[r²SCAN+D3(BJ)-ATM] Au2SnS3 (space group Cc), neutral gold vacancy defect (Vac_Au) (site 2 of 2), 36-atom cell: net spin magnetisation per cell = 1 μB, largest on-site spin moment = 0.226 μB
[GGA-PBE] Ni3Zn2O8 (space group P63mc), neutral Zn vacancy (6-fold site), 26-atom cell: net spin magnetisation per cell = 2 μB, largest on-site spin moment = 0.323 μB
[WC] GeSi13 (space group R3m), neutral silicon vacancy defect (Vac_Si) (site 9 of 13), 42-atom cell (remark: doubtful): net spin magnetisation per cell = 0.108 μB, largest on-site spin moment = 0.025 μB
[PBE+D3(BJ)] Bi3SbSe6, neutral bismuth vacancy defect (Vac_Bi) (site 2 of 3) in a sheet, 20-atom cell (remark: doubtful: the moment doesn't fit the electron count, so bands are partly filled on this k-mesh): net spin magnetisation per cell = 0.779 μB, largest on-site spin moment = 0.131 μB
[GGA-PBE] A-type lanthanum oxide, neutral lanthanum vacancy defect (Vac_La), 30-atom cell: net spin magnetisation per cell = 3 μB, largest on-site spin moment = 0.291 μB
[GGA-PBE] calcite-type ScBO3 (space group R-3c), N substituting for O, 8.33% N: net spin magnetisation per cell = 0.999 μB, largest on-site spin moment = 0.530 μB
[r2SCAN meta-GGA] tetragonal CsAuBr3 perovskite, selenium incorporated on the bromine sublattice (Se_Br) (5-fold site), 1 in 18: net spin magnetisation per cell = 1 μB, largest on-site spin moment = 0.397 μB
[PBE+U] Cs6AuCuO2 (space group P-6m2), neutral Cs vacancy (site 2 of 2), 30-atom cell: net spin magnetisation per cell = 1 μB, largest on-site spin moment = 0.244 μB
[DFT-LDA] K4CdP2 (space group R-3m), neutral K vacancy (9-fold site), 28-atom cell: net spin magnetisation per cell = 0.982 μB, largest on-site spin moment = 0.066 μB
[revPBE] R-phase bismuth ferrite, cadmium incorporated on the bismuth sublattice (Cd_Bi), 1 in 6: net spin magnetisation per cell = 1 μB, largest on-site spin moment = 3.774 μB
[GGA-PBEsol] MnNi3F8 (space group P2/m), neutral nickel vacancy defect (Vac_Ni) (site 1 of 2), 24-atom cell (remark: doubtful: the moment doesn't fit the electron count, so bands are partly filled on this k-mesh): net spin magnetisation per cell = 6.654 μB, largest on-site spin moment = 3.868 μB
[DFT-LDA] Ge3Si3N8 (space group P-6), neutral N vacancy (next to 3 Ge), 28-atom cell: net spin magnetisation per cell = 1 μB, largest on-site spin moment = 0.125 μB
[SCC-DFTB+LJ (tight binding)] carbon (space group R-3m), neutral single vacancy (Vac_C) (site 2 of 2), 36-atom cell (remark: doubtful: the moment doesn't fit the electron count, so bands are partly filled on this k-mesh): net spin magnetisation per cell = 1.548 μB, largest on-site spin moment = 0.390 μB
[PBE+D3(BJ)] MgZnGe2O6 (space group R3), Al substituting for Ge (site 1 of 2), 1 in 8: net spin magnetisation per cell = 1 μB, largest on-site spin moment = 0.084 μB
[PBE+D3(BJ)] barium carbonate (space group C2/m), boron incorporated on the carbon sublattice (B_C), 25% B (remark: doubtful): net spin magnetisation per cell = 0.999 μB, largest on-site spin moment = 0.184 μB
[r2SCAN meta-GGA] YSc5In2N8 (space group R3m), carbon incorporated on the nitrogen sublattice (C_N) (site 7 of 8), 1 in 24 (remark: doubtful: the moment doesn't fit the electron count, so bands are partly filled on this k-mesh): net spin magnetisation per cell = 0.622 μB, largest on-site spin moment = 0.149 μB
[GGA-PBEsol] anatase HfO2 (space group I41/amd), neutral Hf vacancy, 30-atom cell: net spin magnetisation per cell = 4.001 μB, largest on-site spin moment = 0.546 μB
[PW91] Li3Sb (space group Fm-3m), neutral Li vacancy (next to 4 Li and 4 Sb), 32-atom cell (remark: doubtful): net spin magnetisation per cell = 0.001 μB, largest on-site spin moment = 0.000 μB
[PW91] CaF2 (space group Pnma), neutral Ca vacancy, 24-atom cell: net spin magnetisation per cell = 2 μB, largest on-site spin moment = 0.339 μB
[GGA-PBE] CaGa4O7 (space group C2/c), neutral gallium vacancy defect (Vac_Ga) (site 1 of 2), 24-atom cell (remark: doubtful): net spin magnetisation per cell = 3 μB
[revPBE+D3] ordered AlTe0.5Se0.5, tin incorporated on the aluminum sublattice (Sn_Al) (next to 1 Al and 3 Te) in a sheet, 1 in 18 (remark: doubtful): net spin magnetisation per cell = 1 μB
[GGA-PBE] ordered Ga0.75Al0.25As (space group Pm), neutral arsenic vacancy defect (Vac_As) (site 2 of 4), 32-atom cell (remark: doubtful): net spin magnetisation per cell = 0.485 μB, largest on-site spin moment = 0.042 μB
[revPBE+D3(BJ)] MgZn2O3 (space group P21), nitrogen incorporated on the oxygen sublattice (N_O) (next to 4 Zn), 1 in 12: net spin magnetisation per cell = 0.993 μB, largest on-site spin moment = 0.562 μB
[r2SCAN meta-GGA] Mg5ZnO6 (space group Cmmm), neutral magnesium vacancy defect (Vac_Mg) (site 2 of 3), 24-atom cell (remark: doubtful: the moment doesn't fit the electron count, so bands are partly filled on this k-mesh): net spin magnetisation per cell = 1.875 μB, largest on-site spin moment = 0.188 μB